When interstitial Li in Sc2Se3 (scandium sesquiselenide) in C2/m is calculated with HSE, the (+1/0) level relative to the valence band maximum is 1.39 eV and the (+1/0) level's depth below the conduction band minimum is 0.01 eV.